DFT (PBE) run on SnSiC2 [P3m1], P3m1 order with 12% unlike pairs finished: ΔE vs. P63mc order = 22.96 meV atom⁻¹
RPBE run on trigonal TaSiC2 [P3m1], P3m1 order with 12% unlike pairs (remark: doubtful: it includes the strain energy of another functional's geometry) finished: ΔE vs. P63mc order = -131.1 meV atom⁻¹